Calculated properties

Formula; Space group; System; Functional; Remark; Formation energy with Fermi level in mid gap [eV]
gahnite (zinc aluminate); -; Cl on the O site, at the allowed chemical potentials that minimize its formation energy; r2SCAN with HSE06 band edges; further charges may be stable; 2.19
MoSc6O12; R-3, no. 148; Mg on the Sc site, at the allowed chemical potentials that minimize its formation energy; r2SCAN with HSE06 band edges; -; 1.04
AlZnLa3S7; P63, no. 173; Li on the Zn site, at the allowed chemical potentials that minimize its formation energy; r2SCAN with HSE06 band edges; further charges may be stable; -0.05
Mg3WN4; Pmn21; O on N's site, site 2a at 0 0.14 0.6, in the growth that favours it most; r2SCAN with HSE06 band edges; -; 1.17
CeSiO4; I41/amd; Cl on O's site, in the growth that favours it most; r2SCAN with HSE06 band edges; further charges may be stable; 1.14
CdZn2S3; Cc; Zn on Cd's site, in the growth that favours it most; r2SCAN with HSE06 band edges; -; 0.03
Cd2P6O17; P21/c, no. 14; O vacancy, 2a site (0, 0, 0), most favorable growth conditions for the defect; r2SCAN with HSE06 band edges; "further charges may be stable; By its imaginary polar vibration the perfect crystal would distort at 0 K, and these numbers are for the undistorted form"; 0.91
GaZnLa3Se7; P63, no. 173; Li on the Zn site, at the allowed chemical potentials that minimize its formation energy; r2SCAN+rVV10 with HSE06 band edges; -; -0.11
ZnCd2MgTe4; I-4, no. 82; Te vacancy, at the allowed chemical potentials that minimize its formation energy; r2SCAN+rVV10 with HSE06 band edges; -; 1.83
calcium cyanamide; R-3m, no. 166; S on the N site, at the allowed chemical potentials that minimize its formation energy; r2SCAN with HSE06 band edges; -; 4.21
GaAlF6; R-3; Mg on Al's site, in the growth that favours it most; r2SCAN with HSE06 band edges; further charges may be stable; -0.21
SrSi7P10; P1, no. 1; As on the Si site, 1a site (0.42, 0.3, 0.74), most favorable growth conditions for the defect; r2SCAN with HSE06 band edges; -; 0.91
chalcopyrite AGSe; -; F on the Se site, at the allowed chemical potentials that minimize its formation energy; r2SCAN+rVV10 with HSE06 band edges; -; 1.49
BaZnPF; P4/nmm; F on P's site, in the growth that favours it most; r2SCAN with HSE06 band edges; further charges may be stable; 1.60
titanium(IV) sulfide; R-3m, no. 166; S self-interstitial, at the allowed chemical potentials that minimize its formation energy; r2SCAN+rVV10 with HSE06 band edges; -; 1.33
2H-tungsten diselenide; P63/mmc, no. 194; W vacancy, at the allowed chemical potentials that minimize its formation energy; r2SCAN+rVV10 with HSE06 band edges; -; 3.43
Aurivillius-phase W2Bi2O9; Pbcn, no. 60; N on the O site, 8d (0.09, 0.47, 0.99), at the defect's most favourable chemical potentials; r2SCAN with HSE06 band edges; -; 2.72
Sr5V3O12F; P63/m; La on Sr's site, site 4f at 1/3 2/3 0.0, in the growth that favours it most; r2SCAN with HSE06 band edges; further charges may be stable; -1.11
K2Pb(OH)6; R-3; K vacancy, in equilibrium with the phases into which the crystal would decompose; r2SCAN with HSE06 band edges; further charges may be stable; 2.02
double perovskite YBa2SbO6; -; N on the O site, at the allowed chemical potentials that minimize its formation energy; r2SCAN with HSE06 band edges; -; 2.27
α-PbO2-type magnesium fluoride; -; Mg self-interstitial, at the allowed chemical potentials that minimize its formation energy; r2SCAN with HSE06 band edges; further charges may be stable; -1.74
In2Ca3Si3O12 garnet; -; Li on the Ca site, at the allowed chemical potentials that minimize its formation energy; r2SCAN with HSE06 band edges; further charges may be stable; 0.73
Hg3MgSe4; P-43m, no. 215; H at an interstitial site, at the allowed chemical potentials that minimize its formation energy; r2SCAN+rVV10 with HSE06 band edges; -; 0.83
InZnAgTe3; Cm, no. 8; Te vacancy, 2a site (0.49, 0, 0.25), most favorable growth conditions for the defect; r2SCAN+rVV10 with HSE06 band edges; further charges may be stable; 1.96